With HSE, we obtain for InAlZnSc₃ [#139] a theoretical band gap of 0.00 eV.

With LDA, we obtain for Mn2N [P63/mmc] a theoretical band gap of 0.00 eV.

With LDA, we obtain for Ir₆WNb [#187] a theoretical band gap of 0.00 eV.

Calculations on Cd₃BaTe₄ [#123] (with the lattice vectors of BaCa₃Te₄) with TASK yield a theoretical band gap of 0.00 eV.

With PBEsol+DMFT, we obtain for MoW2 [Cmme] a theoretical band gap of 0.00 eV.

With optB88-vdW, we obtain for CuBO2 [I-42d] a theoretical band gap of 0.82 eV.

Calculations on Ca3Zn [Pm-3m] (on the lattice of Ca3Mg) with LDA yield a theoretical band gap of 0.00 eV.

Calculations on ordered Hf₀.₅Zr₁.₅Hg [#99] with HSE yield a theoretical band gap of 0.00 eV.

Calculations on Ge₄RuP₄ [#1] ((001) biaxial strain, ε = +3%) with GGA-PBEsol yield a theoretical band gap of 0.80 eV.

With GGA-PBEsol, we obtain for PdSeO4 [C2/c] a theoretical band gap of 1.33 eV.

Calculations on potassium fluoroselenite [#11] (ε_[100] = +0.8%, uniaxial) with GGA-PBEsol yield a theoretical band gap of 3.31 eV.

With HISS, we obtain for ordered Mo₀.₂₅W₀.₇₅O₃ [#1] a theoretical band gap of 3.55 eV.

Calculations on Na4Cu2PSb [Amm2] with HSE yield a theoretical band gap of 1.22 eV.

With M11, we obtain for CdMg₂O₃ [#187] a theoretical band gap of 8.18 eV.

Calculations on Ba₂P [#141] (with the lattice vectors of Sr₂P) with GAM yield a theoretical band gap of 0.00 eV.

With HSE, we obtain for InHCl [I4/mmm] (at 6 GPa) a theoretical band gap of 2.69 eV.

With r2SCAN-L, we obtain for boron antimonide [#186] a theoretical band gap of 0.97 eV.

With HSE, we obtain for Li3SbS3Te [R3m] a theoretical band gap of 2.61 eV.

Calculations on AuAg₃Pd₄ [#166] with LDA yield a theoretical band gap of 0.00 eV.

With HSE, we obtain for AgMn2GaTe4 [I-42m] (on the lattice of AgZn2GaTe4) a theoretical band gap of 1.01 eV.

Calculations on AgSrCO3F [P-6m2] (on the lattice of KSrCO3F) with HSE yield a theoretical band gap of 3.23 eV.

With rev-vdW-DF2, we obtain for AlIrTa [#74] a theoretical band gap of 0.00 eV.

With HSE, we obtain for Al₂InP₃ [#156] (under biaxial strain of +1% in the (0001) plane, other dimensions fixed) a theoretical band gap of 2.06 eV.

Calculations on PbSnCd₂As₄ [#121] with GGA-PBEsol yield a theoretical band gap of 0.00 eV.